With HSE06 hybrid DFT, we obtain for Sr3MoO6 (space group R-3, no. 148) a calculated lowest direct bandgap of 3.91 eV.

Calculations on NaZn2GaTe4 (space group I-42m, no. 121) with r2SCAN+rVV10 yield an A({001})/A_total from the Wulff construction of 1 %.

Calculations on NbPtTe5 (space group Cmcm, no. 63) with r2SCAN+rVV10 yield a bulk modulus K of 38 GPa.

With r2SCAN meta-GGA, we obtain for Pd6CuTe (space group C2/m, no. 12) a bulk modulus K of 160 GPa.